First-principles data

SrRhGa$_3$ (space group I4mm), (100) surface, 10.8 Å thick; r2SCAN+SOC; DOS within ~0.2 eV of E$_F$ 0.496 states/eV per atom